Simulation summary

compound	space group	method	result
MnAl2Te4	I-4	r2SCAN+rVV10	electron density-of-states effective mass 1.2 m_0; electron effective density of states (Nc) at 300 K 3.3e+19 cm⁻³; energy separation to the next conduction band of the same spin 0.01 eV; effective mass (holes) 1.5 m_0; m*_DOS,h 2.3 m_0; N_V (300 K) 8.6e+19 cm⁻³
C12H16CoN6O2S2	P-1	r2SCAN+rVV10	electron density-of-states effective mass 7.1 m_0; electron effective density of states (Nc) at 300 K 4.7e+20 cm⁻³; energy separation to the next conduction band of the same spin 0.10 eV; energy separation to the opposite-spin conduction band minimum 0.14 eV; effective mass (holes) 20 m_0; m*_DOS,h 10 m_0
Fe2Si3	Pbcn	DFT-r2SCAN	electron density-of-states effective mass 2.9 m_0; electron effective density of states (Nc) at 300 K 1.3e+20 cm⁻³; gap to the next-higher conduction band 0.00 eV; effective mass (holes) 0.41 m_0; m*_DOS,h 0.43 m_0; N_V (300 K) 7.2e+18 cm⁻³
CsEuW2O8	C2/c	DFT-r2SCAN	electron density-of-states effective mass 12 m_0; electron effective density of states (Nc) at 300 K 1.1e+21 cm⁻³; energy separation to the next conduction band of the same spin 0.01 eV; effective mass (holes) 4.6 m_0; m*_DOS,h 3.7 m_0; N_V (300 K) 1.8e+20 cm⁻³
NiB2S4O16	C2/c	r2SCAN+U	electron density-of-states effective mass 8.7 m_0; electron effective density of states (Nc) at 300 K 6.5e+20 cm⁻³; energy separation to the next conduction band of the same spin 0.00 eV; energy separation to the opposite-spin conduction band minimum 2.49 eV; effective mass (holes) 32 m_0; m*_DOS,h 13 m_0
Na2PbUTe4	P2/m	r2SCAN+rVV10	electron density-of-states effective mass 6.0 m_0; electron effective density of states (Nc) at 300 K 3.7e+20 cm⁻³; energy separation to the next conduction band of the same spin 0.20 eV; effective mass (holes) 1.3 m_0; m*_DOS,h 3.4 m_0; N_V (300 K) 1.6e+20 cm⁻³
Ba2Ca2BiSbSe	I4mm	r2SCAN+rVV10	electron density-of-states effective mass 0.35 m_0; electron effective density of states (Nc) at 300 K 5.2e+18 cm⁻³; gap to the next-higher conduction band 0.67 eV; effective mass (holes) 0.54 m_0; m*_DOS,h 1.5 m_0; N_V (300 K) 4.6e+19 cm⁻³
RbPb2LaBr8	P2/m	r2SCAN+rVV10	electron density-of-states effective mass 1.2 m_0; electron effective density of states (Nc) at 300 K 3.1e+19 cm⁻³; gap to the next-higher conduction band 0.35 eV; effective mass (holes) 2.1 m_0; m*_DOS,h 3.1 m_0; N_V (300 K) 1.4e+20 cm⁻³
K3PaSe8	I-42m	r2SCAN+rVV10	electron density-of-states effective mass 15 m_0; electron effective density of states (Nc) at 300 K 1.4e+21 cm⁻³; gap to the next-higher conduction band 0.00 eV; effective mass (holes) 1.1 m_0; m*_DOS,h 1.8 m_0; N_V (300 K) 6.1e+19 cm⁻³
Rb4AuCl3	Cmmm	r2SCAN+rVV10	electron density-of-states effective mass 1.6 m_0; electron effective density of states (Nc) at 300 K 4.9e+19 cm⁻³; gap to the next-higher conduction band 0.54 eV; effective mass (holes) 3.2 m_0; m*_DOS,h 7.8 m_0; N_V (300 K) 5.5e+20 cm⁻³
PdSiTe3	C2/m	r2SCAN+rVV10	electron density-of-states effective mass 0.65 m_0; electron effective density of states (Nc) at 300 K 1.3e+19 cm⁻³; gap to the next-higher conduction band 0.14 eV; effective mass (holes) 0.95 m_0; m*_DOS,h 1.4 m_0; N_V (300 K) 4.2e+19 cm⁻³
K4MnNp3O12	Im-3m	DFT-r2SCAN	electron density-of-states effective mass 5.0 m_0; electron effective density of states (Nc) at 300 K 2.8e+20 cm⁻³; energy separation to the next conduction band of the same spin 0.00 eV; effective mass (holes) 13 m_0; m*_DOS,h 13 m_0; N_V (300 K) 1.2e+21 cm⁻³
BaAl2Se4	Cccm	r2SCAN+rVV10	electron density-of-states effective mass 0.57 m_0; electron effective density of states (Nc) at 300 K 1.1e+19 cm⁻³; gap to the next-higher conduction band 0.67 eV; effective mass (holes) 1.1 m_0; m*_DOS,h 2.8 m_0; N_V (300 K) 1.2e+20 cm⁻³
Sc2CrVO6	R3	r2SCAN+U	electron density-of-states effective mass 29 m_0; electron effective density of states (Nc) at 300 K 3.9e+21 cm⁻³; energy separation to the next conduction band of the same spin 0.64 eV; effective mass (holes) 33 m_0; m*_DOS,h 24 m_0; N_V (300 K) 3e+21 cm⁻³
Tl2Cu2TiTe4	C222	r2SCAN+rVV10	electron density-of-states effective mass 1.2 m_0; electron effective density of states (Nc) at 300 K 3.3e+19 cm⁻³; gap to the next-higher conduction band 0.31 eV; effective mass (holes) 0.87 m_0; m*_DOS,h 0.94 m_0; N_V (300 K) 2.3e+19 cm⁻³
NaTl2GaBr4	P2/m	r2SCAN+rVV10	electron density-of-states effective mass 0.38 m_0; electron effective density of states (Nc) at 300 K 5.8e+18 cm⁻³; gap to the next-higher conduction band 0.06 eV; effective mass (holes) 0.37 m_0; m*_DOS,h 0.37 m_0; N_V (300 K) 5.6e+18 cm⁻³
Cs4ZnSb2	R-3m	r2SCAN+rVV10	electron density-of-states effective mass 0.30 m_0; electron effective density of states (Nc) at 300 K 4.1e+18 cm⁻³; gap to the next-higher conduction band 0.76 eV; effective mass (holes) 1.6 m_0; m*_DOS,h 3.2 m_0; N_V (300 K) 1.4e+20 cm⁻³
C5H14Cl2N2O3Pt	P-1	r2SCAN+rVV10	electron density-of-states effective mass 10 m_0; electron effective density of states (Nc) at 300 K 8e+20 cm⁻³; gap to the next-higher conduction band 0.54 eV; effective mass (holes) 13 m_0; m*_DOS,h 12 m_0; N_V (300 K) 1.1e+21 cm⁻³
Ba3NiSb2O9	P-3m1	r2SCAN+U	electron density-of-states effective mass 0.24 m_0; electron effective density of states (Nc) at 300 K 3e+18 cm⁻³; energy separation to the next conduction band of the same spin 2.04 eV; effective mass (holes) 2.4 m_0; m*_DOS,h 5.6 m_0; N_V (300 K) 3.3e+20 cm⁻³
ordered K0.4Li0.6I	C2/m	r2SCAN+rVV10	electron density-of-states effective mass 0.32 m_0; electron effective density of states (Nc) at 300 K 4.5e+18 cm⁻³; gap to the next-higher conduction band 0.91 eV; effective mass (holes) 1.5 m_0; m*_DOS,h 1.8 m_0; N_V (300 K) 6e+19 cm⁻³
C18H17IO3	P21	r2SCAN+rVV10	electron density-of-states effective mass 9.1 m_0; electron effective density of states (Nc) at 300 K 6.9e+20 cm⁻³; gap to the next-higher conduction band 0.00 eV; effective mass (holes) 4.3 m_0; m*_DOS,h 5.2 m_0; N_V (300 K) 2.9e+20 cm⁻³
C13H17NO3	Cc	r2SCAN+rVV10	electron density-of-states effective mass 5.7 m_0; electron effective density of states (Nc) at 300 K 3.4e+20 cm⁻³; gap to the next-higher conduction band 0.01 eV; effective mass (holes) 47 m_0; m*_DOS,h 20 m_0; N_V (300 K) 2.3e+21 cm⁻³
Cs2PtH6	Fm-3m	DFT-r2SCAN	electron density-of-states effective mass 2.2 m_0; electron effective density of states (Nc) at 300 K 8.1e+19 cm⁻³; gap to the next-higher conduction band 1.78 eV; effective mass (holes) 3.1 m_0; m*_DOS,h 12 m_0; N_V (300 K) 1.1e+21 cm⁻³
ZnAlPSe	R3m	DFT-r2SCAN	electron density-of-states effective mass 0.85 m_0; electron effective density of states (Nc) at 300 K 2e+19 cm⁻³; gap to the next-higher conduction band 0.47 eV; effective mass (holes) 0.62 m_0; m*_DOS,h 1.7 m_0; N_V (300 K) 5.4e+19 cm⁻³
Au2TlP	I-42d	r2SCAN+rVV10	electron density-of-states effective mass 1.1 m_0; electron effective density of states (Nc) at 300 K 3e+19 cm⁻³; gap to the next-higher conduction band 1.03 eV; effective mass (holes) 0.70 m_0; m*_DOS,h 3.3 m_0; N_V (300 K) 1.5e+20 cm⁻³
RbTlCl2F2	Cmcm	r2SCAN+rVV10	electron density-of-states effective mass 0.64 m_0; electron effective density of states (Nc) at 300 K 1.3e+19 cm⁻³; gap to the next-higher conduction band 0.89 eV; effective mass (holes) 2.3 m_0; m*_DOS,h 4.7 m_0; N_V (300 K) 2.5e+20 cm⁻³
Tl2BiP2S7	C2/c	r2SCAN+rVV10	electron density-of-states effective mass 2.1 m_0; electron effective density of states (Nc) at 300 K 7.6e+19 cm⁻³; gap to the next-higher conduction band 0.00 eV; effective mass (holes) 2.9 m_0; m*_DOS,h 5.1 m_0; N_V (300 K) 2.9e+20 cm⁻³
Nb3SBr6Cl	P3m1	r2SCAN+rVV10	electron density-of-states effective mass 7.0 m_0; electron effective density of states (Nc) at 300 K 4.6e+20 cm⁻³; gap to the next-higher conduction band 0.67 eV; effective mass (holes) 7.3 m_0; m*_DOS,h 11 m_0; N_V (300 K) 8.7e+20 cm⁻³
ordered Mg0.5Cd0.5O	I-42d	DFT-r2SCAN	electron density-of-states effective mass 0.28 m_0; electron effective density of states (Nc) at 300 K 3.7e+18 cm⁻³; gap to the next-higher conduction band 4.17 eV; effective mass (holes) 3.2 m_0; m*_DOS,h 4.1 m_0; N_V (300 K) 2.1e+20 cm⁻³
Fr4HgP2	R-3m	r2SCAN+rVV10	electron density-of-states effective mass 0.25 m_0; electron effective density of states (Nc) at 300 K 3.2e+18 cm⁻³; gap to the next-higher conduction band 1.26 eV; effective mass (holes) 1.1 m_0; m*_DOS,h 2.2 m_0; N_V (300 K) 8e+19 cm⁻³
InSiAs	Imm2	r2SCAN+rVV10	electron density-of-states effective mass 0.66 m_0; electron effective density of states (Nc) at 300 K 1.3e+19 cm⁻³; gap to the next-higher conduction band 0.32 eV; effective mass (holes) 0.24 m_0; m*_DOS,h 0.43 m_0; N_V (300 K) 7.1e+18 cm⁻³
C13H15F3N2OS	P21	r2SCAN+rVV10	electron density-of-states effective mass 14 m_0; electron effective density of states (Nc) at 300 K 1.3e+21 cm⁻³; gap to the next-higher conduction band 0.00 eV; effective mass (holes) 15 m_0; m*_DOS,h 10 m_0; N_V (300 K) 8e+20 cm⁻³